First-principles data

Within r²SCAN, Zr2PdPtCu2In2 (No. 115) is found to have a calculated band gap of 0.00 eV.

3R beta-CuCNS (R3m) was studied in LDA, where its calculated band gap equals 1.92 eV. Experiment gives CuCNS (R3m) an optical gap of 3.6 eV (β, p-type, absorption edge at 345 nm, diffuse reflectance).

Within HSE06, Sc2Ni4BCSi2 (No. 38) is found to have a density of states within about 0.2 eV of the Fermi level of 0.415 states/eV per atom.

Within PET-OMat-S (machine-learned potential), LiInAs (No. 164) (remark: without LO-TO splitting) is found to have a top optical phonon of 317 cm-1.

ZnCd2 (No. 225) was studied in optB88-vdW, where its bulk modulus equals 43 GPa.

Within PBEsol, Hg4SSe2Te (C2/m) is found to have a volume of 23.3 Å³/atom.

Within sX-LDA, SrPb2Bi (No. 123) (-0.8% (110) biaxial strain) is found to have a calculated band gap of 0.00 eV.

Within PBEsol, CuAg (No. 141) is found to have a volume of 14.1 Å³/atom.